DFT results

0.9 Br atoms nm⁻² on initially bare CoSi2(111) ending in a Si-Co-Si trilayer, reaction HBr(g) → Br(surface) + 1/2 H2(g), 1.10 nm² supercell; rev-vdW-DF2//r²SCAN+rVV10 (remark: not checked against measurements); mean ΔE_rxn from zero up to this coverage -1.18 eV
amorphous In-Zn oxide (In:Zn = 2:1), O atom (bonded to 2 In and 2 Zn; 3.50 Å from the defect) at an O vacancy (charge 0; the missing O was bonded to 1 In and 3 Zn; nearest metals Zn at 1.9 Å, In at 2.2 Å, Zn at 2.3 Å, Zn at 2.3 Å and In at 3.3 Å); LAK on r²SCAN geometries (remark: such values missed their lab check; a learned potential made the glass; includes a lasting rearrangement of the glass); ¹⁷O quadrupolar coupling constant C_Q 2.04 MHz
hydroxylated α-Al2O3(0001) (15.3 bridging OH/nm²), band of the Si-N stretch of N bonded to two C and Si (one mode per cell) at the reacting site before the step O-H* + O-SiMe2(NMe2)* → (O)2SiMe2* + HNMe2 (earlier: SiMe2(NMe2)2 binds at O-H and loses NMe2 as HNMe2), 1.4 nm² surface cell; DFT-PBEsol (remark: not checked against measurements; less sure, as it couples to atoms that were held; rough, from few k-points); integrated IR absorption intensity per cell, summed over both in-plane polarisations 0.5 km/mol
amorphous GaZnO_x (Ga/Zn = 1/1), Zn atom (bonded to 4 O; 3.78 Å from the defect) at an O vacancy holding one H (charge +1; as H on metal; the missing O was bonded to 2 Ga and 1 Zn; nearest metals Ga at 1.8 Å, Zn at 2.0 Å, Ga at 3.1 Å, Ga at 3.5 Å and Zn at 3.6 Å); HSE06 on r²SCAN geometries (remark: such values missed their lab check; a learned potential made the glass); ⁶⁷Zn quadrupole coupling constant (C_Q) 17.9 MHz
a-Ta2O5 (4.7 OH/nm²), surface O atom (bonded to 2 H and Ta; donating an H bond to Cl, donating an H bond to O; 1.1 Å below the adsorbate-free surface's top heavy atom) beside reacted SiMe3Cl (split into C3H9Si (on O) and Cl (with no bond to the surface)), surface concentration Γ = 0.79 nm⁻²; HSE06 ΔSCF on r²SCAN+rVV10 geometries (remark: its lab check passed, but had no case like this; one small patch, and a learned potential made the glass; the surface is metastable, as it has a lower form; other products may be lower); BE(O 1s) relative to E_vac of the surface prior to adsorption (single-line experimental calibration) 537.57 eV; O 1s core-level shift with respect to the substrate line 2.26 eV
clean Ir(111), surface Ir atom (bonded to 9 Ir, and to C and W of the adsorbate; 0.2 Å above the adsorbate-free surface's top heavy atom; one of 2 alike) beside the adsorbed product of the step W(CO)6 → W(CO)5* + CO*, surface concentration Γ = 0.98 nm⁻²; PBEsol ΔSCF on r²SCAN+rVV10 geometries (remark: its lab check passed, but had no case like this; the product may have lower forms); Ir 4f7/2 core-level binding energy (CLBE, Fermi-level reference, aligned to one measured peak) 60.60 eV; Ir 4f7/2 core-level shift with respect to the substrate line -0.21 eV
AlH3(N(CH3)3) adsorbed on Al/Rh-terminated RhAl(110) precovered with 5.9 Cl per nm², supercell area of 1.01 nm²; r²SCAN+rVV10//rev-vdW-DF2 (remark: the same calculation in rev-vdW-DF2 missed its lab check on clean surfaces; the layer rearranges into a higher form than its reference, and a lower one may exist; it may split as it lands); E_ads − E_ads(clean surface), positive if weaker 0.43 eV
amorphous In-Ga-Zn-O (In:Ga:Zn = 10:1:1), O atom (neighbours In at 2.05 Å (which has 5 O), In at 2.11 Å (5 O), In at 2.12 Å (6 O)), non-defective cell, melt-quench realization 7, spectrum broadened by 1 eV, photon energies calibrated using the experimental ZnO peak; r²SCAN with a full core hole (remark: not checked against measurements; a learned potential made the glass); σ_peak (O K-edge absorption, 1st of 3 peaks) 0.89 Mb; O K-edge absorption cross section at the 2nd of 3 peaks 0.67 Mb; O K-edge XANES intensity at the top of peak 3 of 3 (as a cross section) 0.44 Mb
reaction Hf(N(CH3)2)2(NH2)(Cp)* → Hf(N(CH3)2)2(Cp)* + NH2* on Hf/N-terminated HfN(100); r²SCAN+rVV10//rev-vdW-DF2 (remark: the same calculation in rev-vdW-DF2 missed its lab check); E_a from the adsorbed reactant 0.95 eV
amorphous InGaO_x (In/Ga = 1/5), Ga atom (bonded to 4 O; 3.43 Å from the defect) at interstitial H (charge +1; as a hydroxyl; nearest metals Ga at 2.3 Å, Ga at 2.6 Å, Ga at 2.8 Å, Ga at 2.8 Å and Ga at 2.8 Å); HSE06 on r²SCAN geometries (remark: such values missed their lab check; a learned potential made the glass); nuclear quadrupole coupling constant C_Q of ⁷¹Ga 13.6 MHz
InP, N replacing P paired with P on the In site (N(P)–P(In)), charge 0, C3v symmetry, local vibrational mode: the 5th highest of 7 found about its light atoms, mostly of atoms other than the defect's N and P, in a phonon gap; DFT-r2SCAN (remark: further local modes may be missing); highest proportion of the mode's vibrational kinetic energy localised on any one of the 3 P neighbours 2.28 Å from the P of the defect 0.30; proportion of the mode's vibrational kinetic energy localised on one P neighbour 2.28 Å from the P of the defect (2nd highest of 3 such neighbours) 0.29; mode kinetic energy fraction on the 3rd largest contributor of the 3 P neighbours 2.28 Å from the defect's P 0.27
adsorbed HCl splitting into Cl* and H* on the Al/Ir-terminated IrAl (110) facet precovered with 7.8 Cl per nm², supercell area of 1.02 nm²; harmonic transition-state theory on optB88-vdW//rev-vdW-DF2 (remark: the same calculation in rev-vdW-DF2 missed its lab check on clean surfaces' barriers; the layer rearranges into a higher form than its reference, and a lower one may exist; the barrier may be too high, as the path starts above the reactants' lowest state); log10 of the reverse rate constant in s⁻¹ at 300 °C, per site at unit coverages 6.5
the aqueous equilibrium [VO(H2O)5]²⁺ + NO3⁻ ⇌ [VO(NO3)(H2O)4]⁺ + H2O, ligand, in any protonation state: nitrate; PBE0-D3(BJ)/SMD//B3LYP-D4 with no outer waters (remark: the same calculation in ωB97M-V/SMD missed its lab check; the method's mean absolute error on like measurements is 10.0 log units); log10 of the association constant at 25 °C 3.1
β-Ga2O3 [C2/m], Li on Ga's site next to Zr on Ga's site, charge +1, spin 1, on the Ga site with 4 O at a mean 1.84 Å and the Ga site with 6 O at a mean 2.00 Å, about C1 symmetry, nucleus: O with 2 Ga at 1.89 to 2.01 Å and 1 Li at 1.92 Å, 2.99 Å from the atom with the most spin; DFT-HSE06; p-orbital spin population in the atom's PAW sphere 0.678 electrons
hexagonal La2O3 [P-3m1], F replacing O paired with Zr replacing La (F(O)–Zr(La)), charge -1, spin 1/2, on the O site with 6 La at a mean 2.73 Å, about C1 symmetry, nucleus: La with 7 O at 2.31 to 2.74 Å, 3.85 Å from the atom with the most spin; PBEsol on HSE06 geometries (remark: the cell is far too small for this state); site spin magnetisation (Voronoi-cell integration) 0.006 electrons
the reaction NH3* → NH2* + H* on Mo(110) precovered with 2.3 acac per nm², 1.75 nm² cell, acac: acetylacetonate; harmonic transition-state theory on rev-vdW-DF2 (remark: this method missed its lab check on clean surfaces' barriers; the layer rearranges into a lower form than its reference; the layer has a lower arrangement that the search missed); log10 of the reverse rate constant in s⁻¹ at 300 °C, per site at unit coverages 0.5